Computed values

Calculations on monoclinic CoSnTe (P21/c, #14) with r2SCAN yield a cell volume per atom of 20.5 Å³/atom. Calculations on Cu2MgGeS2Se2 (C2) with r2SCAN yield an average electron effective mass of 0.16 m_e.